Calculated properties

According to GGA-PBEsol, orthorhombic NiSeO₃ (Pnma) ((001) biaxial strain, ε_∥ = -4.5%, ε_⊥ = 0) (remark: not the ground state) has a magnetic moment of 0.40 Bohr magnetons per atom.
At the HSE level, monoclinic ordered AgAsSe₀.₅S₂.₅ (Cm) (pressure: 3 GPa) shows a computed bandgap of 0.00 eV.
According to HSE, rhombohedral Sc₃Ga₂Al₂N₇ (R3m) has a formation energy of -1.24 eV atom⁻¹.
At the r²SCAN level, trigonal HgSb₂ (P3̄m1) shows a DOS within ~0.2 eV of E_F of 0.310 states/eV per atom and an average electron speed at the Fermi level of 8.288 10⁵ m/s.